First-principles data

Q: What does WC give for a (110) film of ZrPbF6 (around 9 angstroms thick, outermost fluorine swapped out for hydrogen)?
A: The calculated energy gap is 2.88 eV.

Task: estimate the HSE06 hybrid DFT result for a (110) film of Zn3Ni2Pd (around 8 angstroms thick, outermost nickel swapped out for manganese).
Answer: calculated energy gap 0.00 eV

Q: What does DFT (PBEsol) give for beta-RbCrCl3 (space group C2/m) (remark: not the ground state; doubtful: the cells may differ in a second way, such as a distortion that only some of them made, so their differences needn't come from the stated change)?
A: The calculated energy gap is 0.15 eV.

Q: What does HSE06 hybrid DFT give for the (11-20) surface of Nb2CN (space group P3m1) (6.2 Å film)?
A: The calculated energy gap is 0.00 eV.

Q: What does DFT (PBEsol) give for a sheet of Ta2Te3 (space group C2/m, No. 12) (layer count 2)?
A: The calculated energy gap is 0.00 eV.

Task: estimate the r2SCAN meta-GGA result for the (11-20) surface plane of Cr2SbTe6 (space group P-31m, No. 162) (slab thickness = 3.5 Å) (remark: not the ground state).
Answer: calculated energy gap 0.00 eV

Task: estimate the DFT (PBEsol) result for the (110) surface of CaAuAgIn (space group F-43m) (9.8 Å film).
Answer: calculated energy gap 0.00 eV

Task: estimate the DFT-LDA result for Tl2SnF2Cl4 (space group C2/m).
Answer: calculated energy gap 2.65 eV

Q: What does PBEsol+DMFT give for a (100) film of Ni5Pt4 (~8 Å thick ({110} of the parent cubic lattice), outermost Ni replaced by Co)?
A: The calculated energy gap is 0.00 eV.

Q: What does HSE06 hybrid DFT give for the (001) surface of W2Mo (space group I4/mmm) (9.4 Å film)?
A: The calculated energy gap is 0.00 eV.

Q: What does HSE06 hybrid DFT give for the (001) surface plane of CuAgSb (space group P4/nmm, No. 129) (slab thickness = 12.6 Å)?
A: The calculated energy gap is 0.00 eV.

Q: What does HSE06 hybrid DFT give for the (100) surface of orthorhombic YFeO3 (space group Pnma) (8.3 Å film) (remark: doubtful: the run may have ended in a false, metastable or unconverged electronic or spin state)?
A: The calculated energy gap is 1.23 eV.
As measured, YFeO3 (Pnma) has a band gap of 2.6 eV (n-type electrode).

Task: estimate the HSE06 hybrid DFT result for the (11-20) surface plane of InNbS2 (space group P-6m2, No. 187) (slab thickness = 8.2 Å).
Answer: calculated energy gap 0.00 eV

Q: What does HSEsol+SOC give for the (100) surface of Cu2GeSSe2 (space group Cmc21) (5.8 Å film)?
A: The calculated energy gap is 1.83 eV.

Task: estimate the HSE06 hybrid DFT result for NiIr2Mo3 (space group Amm2, No. 38).
Answer: calculated energy gap 0.00 eV

Q: What does GAM give for the (110) surface plane of In2YBa (space group P4/mmm, No. 123) (slab thickness = 5.5 Å)?
A: The calculated energy gap is 0.00 eV.

Task: estimate the r²SCAN+SOC result for Zr7HfC4N (space group R3m, No. 160).
Answer: calculated energy gap 0.00 eV

Task: estimate the HSE12 result for the (100) surface plane of ordered In0.25Ga0.25Al0.5P (space group I-42m, No. 121) (slab thickness = 11.1 Å).
Answer: calculated energy gap 2.10 eV

Q: What does mBEEF give for a sheet of NbSn2S6 (space group P-31m) (1 layer)?
A: The calculated energy gap is 0.00 eV.

Q: What does SOGGA give for the (100) surface plane of NiMoSi (space group Pnma, No. 62) (slab thickness = 11.9 Å)?
A: The calculated energy gap is 0.00 eV.

Q: What does DFT-LDA give for the (110) surface of Y5GaAl4 (space group P4/mmm) (10.1 Å film)?
A: The calculated energy gap is 0.00 eV.

Task: estimate the HSE06 hybrid DFT result for the (100) surface of Fe4Pt2Pd2Ni (space group C2/m) (16.1 Å film).
Answer: calculated energy gap 0.00 eV

Q: What does DFT-LDA give for In2Ag2GeO6 (space group C2/m, No. 12)?
A: The calculated energy gap is 0.59 eV.

Task: estimate the HSE06 hybrid DFT result for the (11-20) surface plane of Al2ScYN4 (space group R3m, No. 160) (slab thickness = 6.2 Å).
Answer: calculated energy gap 2.51 eV

Task: estimate the HSE06 hybrid DFT result for NbScN2 (space group P63/mmc, No. 194).
Answer: calculated energy gap 0.47 eV

Q: What does DFT (PBEsol) give for the (010) surface plane of WTiB2 (space group Pmc21, No. 26) (slab thickness = 9.0 Å)?
A: The calculated energy gap is 0.00 eV.

Q: What does N12 give for Ta3VPt8Ni4 (space group I222)?
A: The calculated energy gap is 0.00 eV.

Q: What does r²SCAN+D4 give for the (101) surface plane of GaCu2La2 (space group P4/mbm, No. 127) (slab thickness = 3.5 Å)?
A: The calculated energy gap is 0.00 eV.

Task: estimate the r2SCAN meta-GGA result for WZrMn2O8 (space group Cmmm, No. 65) (remark: not the ground state).
Answer: calculated energy gap 0.52 eV

Task: estimate the DFT (PBEsol) result for LaPdGa2Al4 (space group P4/mmm).
Answer: calculated energy gap 0.00 eV

Q: What does HSE06 hybrid DFT give for the (11-20) surface plane of AlLuMgO4 (space group R3m, No. 160) (slab thickness = 6.7 Å)?
A: The calculated energy gap is 4.87 eV.

Q: What does PBEsol+DMFT give for GaNi4Fe3 (space group I4/mmm, No. 139)?
A: The calculated energy gap is 0.00 eV.